Computed values

HSE06 predicts that MgZnSn2As2P2 [C2] has a theoretical least direct gap of 1.34 eV and a theoretical band gap with spin-orbit coupling of 1.27 eV.

r2SCAN predicts that ordered Mg0.6Hg0.4Se [I-4m2] has a formation energy of -1.0 eV/atom.

r2SCAN+rVV10 gives AlGeP(100) surface [Imm2] (a different cut) (remark: may be polar) a surface energy of 1.1 J/m2.

r2SCAN predicts that La5Sn2Te2 [Cmce] has a formation energy of -1.3 eV/atom.

LDA predicts that CaNi3 [R-3m] has a density of 6.75 g/cm³, an energy above competing phases of -3 meV/atom and a states at Fermi level of 0.91 per eV per atom.

r2SCAN predicts that ErNi2Ge2 [I4/mmm] has a bulk modulus of 134 GPa.

r2SCAN gives potassium-intercalated graphite (KC8) a magnetic moment of 0.0 μB/atom.

r2SCAN+rVV10 gives the (0001) surface of Mg2Ni3Si [R-3m] (no spin) a surface energy of 2.1 J/m2.

r2SCAN gives double perovskite NaGdMgWO6 a largest atomic moment of 6.86 μB, a magnetisation of 0.00 T and a lead of parallel spins over the best other order of -1 meV per magnetic atom.

HSE06 predicts that Cu3FeS4 [P3m1] (remark: the magnetic order is undecided) has a largest atomic moment of 3.42 μB, a magnetisation of 0.01 T and a lead of parallel spins over the best other order of -74 meV per magnetic atom.

r2SCAN predicts that Y2In [P6_3/mmc] has a magnetic moment of 0.3 μB/atom.

r2SCAN+U gives Y2MnFeO6 [P2_1/c] a density of 5.64 g/cm³ and an energy above competing phases of 8 meV/atom.